Within r2SCAN+rVV10//rev-vdW-DF2, the SiCl4* → SiCl3* + Cl* reaction on Ru-precovered (16.5 Ru/nm²) RuSi(110) of CsCl type with Ru/Si termination (simulation cell of 0.97 nm² in the surface plane) (remark: the same calculation in rev-vdW-DF2 missed its lab check on clean surfaces' barriers; the program warned about an electronic state; the saddle is mainly another motion than the bond's breaking; DFT didn't follow the whole path; further bonds break past the saddle) is found to have an ETS − EIS, with the adsorbed reactant as initial state of 0.07 eV and a transition-state energy referenced to the vapour-phase reactant of -1.04 eV. the gas-phase dissociative electron attachment e⁻ + Mg(OH)(hfac) → Mg(OH)⁻ + hfac (hfac: hexafluoroacetylacetonato) was studied in B2GP-PLYP-D3(BJ)//ωB97X-D3(BJ) (remark: not checked against measurements), where its thermochemical threshold Eth(0 K) equals 4.48 eV. Within PBE0-D3(BJ)/SMD//B3LYP-D4, the aqueous cleavage of the Si-O bond of Si(OSiH3)(OH)2-OSiH3 (a cluster model of SiO2) by HF2⁻ (2 further explicit waters, etchant at 1 mol/L, associative path) (remark: this method missed its lab check; the change with temperature is unreliable) is found to have a base-10 logarithm of the per-bond Eyring rate in s⁻¹ at 80 °C and an etchant concentration of 1 mol L⁻¹ of 3.7. the AlHCl2* → AlCl2* + H* step on Al-terminated D0₂₃-ZrAl3(110) was studied in optB88-vdW//rev-vdW-DF2 (remark: the same calculation in rev-vdW-DF2 missed its lab check), where its ETS − EIS, with the adsorbed reactant as initial state equals 0.31 eV and its transition-state energy referenced to the vapour-phase reactant equals -1.80 eV. Within DFT-PBEsol, S diffusion in fcc Au (bulk) (remark: the same calculation in r2SCAN missed its lab check) is found to have a substitutional sulfur energy relative to the most stable sulfur state there of 0.00 eV, an energy of substitutional S paired with an Au-site vacancy, relative to the lowest-energy S state there of 0.22 eV and an energy of interstitial or interstitialcy S above the most favourable S configuration there of 1.47 eV. Within LAK on r2SCAN geometries, an O atom (bonded to 3 Ga; 3.64 Å from the defect) at interstitial H (charge -1; as a hydroxyl; nearest metals Ga at 2.2 Å, Ga at 2.3 Å, In at 2.7 Å, Ga at 3.3 Å and Ga at 3.6 Å) in amorphous indium-gallium oxide (1:5 In:Ga) (remark: such values missed their lab check; a learned potential made the glass; the structure isn't a minimum in HSE06; it may ionize in a larger cell; metals trap two of the electrons, and in HSE06 such forms are almost never as stable as charge +1) is found to have a ¹⁷O QCC (C_Q) of 5.48 MHz. Within HSE06+D3(BJ), a vacancy on a W site near the interface of amorphous HfO2 on monolayer WSe2 (3.2 Å from interface 1 on the monolayer WSe2 side, 6-fold Se-coordinated site) (remark: one site in one model; the carrier is trapped on other atoms nearby; the defect moves or rebonds away from this site; not converged with the cell's size; this method missed its lab check) is found to have a U_eff (q = +2) of 0.42 eV. Within DD-r2SCAN, the Br_O defect in cubic In2O3 (μ_tot(q = +2) = 1 μB, μ_tot(q = +1) = 0 μB) (remark: such barriers missed their lab check, and real ones can be far lower) is found to have a classical electron trapping barrier from configuration-coordinate potential energy curves, defect charge +2 before capture of 0.33 eV. a regular Al atom (as a self-trapping site) near the interface of amorphous Al2O3 on amorphous InGa3Zn2O8 (interface 2, depth 1.9 Å into a-Al2O3, 4 oxygen neighbors) was studied in HISS (remark: one site in one model; shallow levels aren't counted), where its stable charge state across the a-InGa3Zn2O8 band gap equals 0.00 e. Within DFT-r2SCAN, an O atom (bonded to 1 In and 3 Zn; 3.42 Å from the defect) at an O vacancy (charge +2; the missing O was bonded to 2 In and 2 Zn; nearest metals Zn at 2.1 Å, Zn at 2.3 Å, In at 2.4 Å, In at 2.4 Å and Zn at 2.8 Å) in amorphous indium-zinc oxide (1:2 In:Zn) (remark: not checked against measurements; a learned potential made the glass; includes a lasting rearrangement of the glass; without the cell's charged background, about 0.2 eV higher per unit of positive charge; with the core hole its sign may differ) is found to have an O 1s XPS binding energy shift (initial-state approximation) referenced to the mean of all O sites in the defect-free film of -0.26 eV and an initial-state ΔBE(O 1s) vs. the same atom without the defect of -0.19 eV. Within r2SCAN+rVV10, the band of the antisymmetric Hf-O stretch of O bonded to three Hf and Si (one mode per cell) at the reacting site after the step O-H* + SiH3(NSi2H6) → O-SiH3* + disilazane on HfO2(-111) (monoclinic, hydroxylated, terminal OH 2.3/nm², bridging OH 2.3/nm²) (lateral cell size 1.3 nm²) (remark: not checked against measurements; the product may have lower forms; less sure, as it couples to atoms that were held) is found to have an absolute IR intensity A per cell (E-field perpendicular to the surface) of 2.1 km/mol. Within rev-vdW-DF2//r2SCAN+rVV10, the etch step *Ti + *OH + HI(g) → *Ti-I + H2O(g) (HI turning OH into H2O) on hydroxylated anatase TiO2(001) bearing 4.7 terminal OH groups per nm² (lateral cell area of 1.28 nm²) (remark: not checked against measurements; a better way to the gas may need less) is found to have an E_des(product) of 1.61 eV. Within DFT-HSE06, a C dangling bond (backed by three Si, a C adatom over a second-layer C) with added F near the interface of nitrided SiO2 on the polar faces of 4H-SiC (0.4 Å into the amorphous SiO2 from interface 1, the Si face, (0001), of 4H-SiC against nitrided SiO2) (remark: one site in one model; the site was built around H, so may be tight; a lower structure may be missing; not checked against measurements) is found to have a binding energy of F relative to a free F atom (positive if bound), charge state +1 before and after binding of 1.28 eV, a binding energy of F relative to a free F atom (positive if bound), charge state 0 before and after binding of 4.98 eV, an Eb(F) (free-atom reference, EF = EV of 4H-SiC, positive if bound) of 2.45 eV, a binding energy relative to an isolated F atom with the Fermi level at midgap of 4H-SiC (positive = bound) of 4.02 eV and an Eb vs. free F atom (EF = Ec of 4H-SiC, > 0 if bound) of 4.98 eV. vanadium on Mo's site beside O on Se's site in free-standing monolayer 2H-MoSe2 was studied in DFT-HSE06 (remark: a hybrid suits the metal reservoir poorly; a lower bound, as the guest's own compounds aren't counted; not checked against measurements), where its formation energy in the neutral charge state (Mo-rich, bcc V and O2 gas as the V and O reservoirs) equals -2.37 eV and its formation energy in the neutral charge state (Se-rich, bcc V and O2 gas as the V and O reservoirs) equals -3.53 eV. An In atom (bonded to 6 O at 2.12 to 2.23 Å; 3.8 Å from the defect's centre; 2.1 Å into the amorphous In2O3 from the interface) at an In vacancy with added 3 H (charge 0; 3.4 Å into the amorphous In2O3 from the interface) in a stack of amorphous HfO2 on an amorphous In2O3 substrate was studied in HSE06 ΔSCF (remark: atoms' shifts narrowly missed their lab check; one small model of the interface; includes a wider rearrangement of the stack), where its In 3d CLS vs. the same atom with the defect absent equals 0.27 eV. A loss peak (mostly the O-H stretch of OH bonded to Si) in the infrared difference spectrum (after less before, reacting groups only, field normal to the surface, 20 cm-1 line width) of the step O-SiMe3* + SiH(NMe2)3 → O-SiH(NMe2)2* + SiMe3(NMe2) (earlier: SiMe3(NMe2) binds at O-H and loses NMe2 as HNMe2) on α-cristobalite SiO2(101) surface with 4.9 single silanol groups per nm² (lateral cell size 1.6 nm²) was studied in r2SCAN+rVV10 (remark: not checked against measurements; the product may have lower forms), where its infrared (IR) absorption intensity lost per simulation cell, as for one line of the same height equals 29 km/mol. La on Zr's site next to a vacancy of O in ZrSiO4 (I41/amd) (charge +2, spin 1/2, about C1 symmetry, nucleus: La with 7 O at 2.28 to 2.44 Å, part of the defect, 4.85 Å from the atom with the most spin) was studied in PBEsol on HSE06 geometries (remark: the defect's images may have set the spin's place; the isotropic part lacks core polarization), where its isotropic HFCC for lanthanum-139 equals 8.34 MHz and its anisotropic ¹³⁹La hyperfine coupling constant b (A∥ = a + 2b) equals 14.7 MHz. The Rh_Si defect in β-Si3N4 (charge -1, spin 1, about C1 symmetry, nucleus: Si with 4 N at 1.68 to 1.77 Å, 2.85 Å from the atom with the most spin) was studied in PBEsol on HSE06 geometries, where its Voronoi spin population of the atom equals 0.007 electrons. Within rev-vdW-DF2, an ordered monolayer of the silanetriol C12H28O3Si (O-H* + R-Si(OH)3 → O-Si(OH)2R* + H2O, R = dodecyl) on Si(111), with one OH on each top Si atom (grafting density 3.91 molecules/nm², 2 per simulation cell) (remark: the silanes aren't cross-linked) is found to have a N_gauche in the tails of 0 per cell, an average number of bonds between adsorbate and surface, Nb of 1 per molecule and an average distance from the adsorbate's Si to the surface O atoms it is bonded to of 1.68 Å. Within ωB97X-D3(BJ), gaseous Pt(MeCp)(CH3)2F is found to have a molecular dipole moment of 5.16 D. one N atom replacing one O atom in amorphous In-Ga-Zn oxide (In:Ga:Zn atomic ratio 1:1:4) was studied in HISS (remark: a learned potential made the glass; not checked against measurements, and a related check on crystals missed), where its std. dev. of the charge-state transition level ε(+1/-1) over sites equals 0.25 eV. Within rev-vdW-DF2, the reaction Me-amd* + O* → CH3NC(CH3)NCH2* + OH* on the (0001) facet of cobalt (Me-amd: N,N'-dimethylacetamidinate) is found to have a breaking C-H bond distance at the TS of 1.45 Å, a hydrogen-oxygen distance in the activated complex (bond being formed) of 1.20 Å, a magnitude of the imaginary frequency at the transition state in the rigid-slab approximation of 1283 cm^-1, a net Bader charge of the adsorbate at the transition state of -1.34 e and a ZPE difference between transition state and initial state of -0.16 eV. Within rev-vdW-DF2 on r2SCAN+rVV10 geometries, the reaction Si-O + H2S → Si-SH + H-O of one molecule with one Si-O bond in Si2N2O (amorphous) (mean from a sample of 3 typical bonds) (remark: the same calculation in r2SCAN+rVV10 missed its lab check on reaction energies; a learned potential made the glass; at some sites the attacked bond doesn't fully break) is found to have an overall reaction energy from the free gas molecule and guest-free glass to the product (negative if downhill) of 2.60 eV. A Zn atom (bonded to 4 O at 1.90 to 2.12 Å) in amorphous indium gallium zinc oxide with an atomic ratio of In:Ga:Zn = 5:1:6 (pristine, quenched model 6) was studied in HSE06 on r2SCAN geometries (remark: such values missed their lab check; a learned potential made the glass), where its zinc-67 quadrupolar coupling C_Q equals 29.0 MHz. Within r2SCAN+rVV10, B2H6 on clean hexagonal La2O3(0001) (associative (non-dissociative) adsorption at 0.83 nm⁻²) (remark: at best metastable, as a reacted form is lower in r2SCAN+rVV10) is found to have a Bader net charge on the adsorbed molecule or its fragments of -0.03 e and a ΔE_vac on adsorption of -0.06 eV. Within r2SCAN+rVV10, wurtzite ZnO with Na on 4.17% of the cation sites and Al on 4.17% of the cation sites (stress-free, one quasi-random Zn44Na2Al2O48 cell, uniform polarization reversal through the layered hexagonal structure) is found to have a volume per cation at the transition state of 22.37 Å3, an axial ratio c/a of the saddle-point configuration of 1.295 and a calculated band-gap energy (at the transition state) of 1.40 eV. Within r2SCAN with half a core hole, an O atom (neighbours Ga at 1.85 Å (which has 4 O), Zn at 1.97 Å (3 O), Zn at 2.06 Å (3 O), Zn at 2.09 Å (5 O); 2.75 Å from the defect) at an O vacancy (charge 0; the missing O was bonded to 1 Ga and 2 Zn; nearest metals Ga at 1.5 Å, Zn at 1.6 Å, Zn at 2.0 Å, Ga at 3.1 Å and Zn at 3.6 Å) in amorphous gallium-zinc oxide (1:2 Ga:Zn) (1 eV smearing, energy calibration from the experimental ZnO peak position) (remark: not checked against measurements; a learned potential made the glass) is found to have a peak absorption cross section at the oxygen K edge (1st peak out of 2) of 1.07 Mb and an absolute height of the 2nd of 2 peaks in the oxygen K-edge absorption spectrum of 0.76 Mb. the reaction HI* → H* + I* on Ru(0001) precovered with 0.6 cymene per nm² (1.59 nm² cell, cymene: p-cymene) was studied in harmonic transition-state theory on RPBE//rev-vdW-DF2 (remark: the path may rise further; any barrier to entering the layer is left out; only an estimate, as no saddle converged), where its log10(reaction probability per collision from the gas) at 300 °C, site blocking by the layer ignored equals -2.5. interstitial H near the interface of amorphous Y2O3 on amorphous SiO2 (3.9 Å into the amorphous SiO2 from interface 1, bonded to 1 O at charge +1, bonded to 1 Si at charge -1) was studied in DFT-r2SCAN (remark: one site in one model; its depth differs with its charge; the same calculation in HSE06 missed its lab check), where its U_eff (q = 0) equals -1.51 eV. Within RPBE on rescaled rev-vdW-DF2 geometries, interstitial C in the subsurface of Al-terminated NiAl(100) (1.5 C atoms/nm², lowest-energy site 2.15–4.3 Å below the surface) (remark: the same calculation in rev-vdW-DF2 missed its lab check on pure metals; the clean slab may be magnetic) is found to have a C absorption energy relative to CH4(g) − 2 H2(g) (negative if exothermic) of 4.18 eV. The removal of one surface atom as SiF(g) on initially bare 4H-SiC(11-20), after adsorbing 7.5 F per nm² (1.07 nm² cell) was studied in r2SCAN+rVV10 (remark: not checked against measurements; an upper bound), where its energy of removal at the most favourable site found, using surface ligands where any are needed equals 5.19 eV. The Ge_Zn defect in cubic Zn4SeS3 (P-43m) (chemically ordered alloy) was studied in r2SCAN with HSE06 band edges (remark: a charge may not be stable), where its zero-phonon line for electron capture in charge state +1 equals 1.61 eV, its E_rel (e⁻ capture at q = +1) equals 0.55 eV, its average phonon energy ⟨ħω⟩ for electron trapping at a defect of charge +1 equals 32 meV, its S (Huang–Rhys, lower bound) for e⁻ capture at q = +1 equals 17.2, its classical barrier height Eb for radiationless electron capture at defect charge +1 equals 0.50 eV and its 300 K emission peak width (FWHM) for capture of a CBM electron by the +1 charge state equals 0.42 eV.